DFT results

Nb-Pt compound Nb$_5$Pt$_3$ (space group Cmmm) / HSE06 / formation energy from the elements -0.56 eV/atom
Ga$_2$In$_2$P$_3$As (space group R3m) / HSE12s / calculated band gap 1.38 eV
Nb$_4$Rh$_4$Bi$_3$Sb (niobium rhodium bismuth antimonide) (space group P$\bar{4}$3m) / PBEsol / formation energy from the elements -0.12 eV/atom
ScGaAl2N4 (space group Cmmm) / r²SCAN+rVV10 / CBM effective mass 0.55 m₀